Q: What does TM give for Pd₃Fe₅Mn₂ (P2/m) (remark: doubtful)?
A: The density of states within about 0.2 eV of the Fermi level is 0.797 states/eV per atom, the spin polarisation near the Fermi level is -5.06 % and the largest spin moment on one atom is 2.895 μB.

Task: estimate the AM05 result for InCd₄Ba₂Si₃ (P4̄m2) (using the Ba₂Ag₄InSi₃ cell parameters).
Answer: density of states within about 0.2 eV of the Fermi level 0.299 states/eV per atom

Q: What does DFT-PBEsol give for VCr₂CdO₆ (R3) (+3% strain along [112̄0], no Poisson relaxation)?
A: The density of states within about 0.2 eV of the Fermi level is 0.487 states/eV per atom, the spin polarisation near the Fermi level is 100 %, the largest spin moment on one atom is 2.535 μB, the energy relative to the unstrained cell is 8.954 meV/atom and the uniaxial stress, positive in tension is 9.144 GPa.

Q: What does DFT (LDA) give for SnTe₂ (P6₃mc) (under biaxial strain of -3% in the (0001) plane, other dimensions fixed) (remark: doubtful: it relaxed to a cell whose proportions differ from the given one's by over 8%)?
A: The density of states within about 0.2 eV of the Fermi level is 0.509 states/eV per atom, the energy relative to the unstrained cell is 19.70 meV/atom and the mean in-plane stress, positive in tension is -3.792 GPa.

Q: What does optB86b-vdW give for Bi₃RhMn (Cmmm)?
A: The density of states within about 0.2 eV of the Fermi level is 0.567 states/eV per atom, the spin polarisation near the Fermi level is -4.79 % and the largest spin moment on one atom is 3.945 μB.

Q: What does DFT (LDA) give for Ti2Co3NiSiGe3 (P1) (+2% uniaxial strain along [100])?
A: The density of states within about 0.2 eV of the Fermi level is 0.814 states/eV per atom.

Task: estimate the vdW-DF2 result for NiPdGe₂ (P2₁/m) (at a pressure of 6 GPa).
Answer: density of states within about 0.2 eV of the Fermi level 0.388 states/eV per atom

Task: estimate the DFT (r2SCAN) result for In₄NAs₂Sb (R3m) (-3% strain along [0001], no Poisson relaxation).
Answer: density of states within about 0.2 eV of the Fermi level 0.108 states/eV per atom, energy relative to the unstrained cell 9.612 meV/atom and uniaxial stress, positive in tension -3.767 GPa

Task: estimate the DFT (r2SCAN) result for Pb₃Ni₂IrLa₃ (P6̄2m) (under biaxial strain of -2.25% in the (0001) plane, other dimensions fixed).
Answer: density of states within about 0.2 eV of the Fermi level 0.429 states/eV per atom, energy relative to the unstrained cell 15.15 meV/atom and mean in-plane stress, positive in tension -4.731 GPa

Task: estimate the DFT (r2SCAN) result for Ag₂Ni₃Co (P3m1).
Answer: density of states within about 0.2 eV of the Fermi level 1.003 states/eV per atom, spin polarisation near the Fermi level -72.00 % and largest spin moment on one atom 1.996 μB

Q: What does MN15-L give for Au₅Zr₃ (P4/mmm)?
A: The density of states within about 0.2 eV of the Fermi level is 0.732 states/eV per atom.

Q: What does MS-PBEl give for Sn₂PtSr (Cmcm)?
A: The density of states within about 0.2 eV of the Fermi level is 0.430 states/eV per atom.